crystal; space group; system; functional; d_min(H-Si) [Å]; d_min(H-Ti) [Å]; distance between the H atom and the closest Si site of the perfect lattice [Å]; jump length of H [Å]
Si3Ti5; P63/mcm; hydrogen diffusing interstitially, at the highest saddle for diffusion in three dimensions, H next to 2 Si and 4 Ti; r²SCAN; 1.73; 2.09; 1.51; 0.61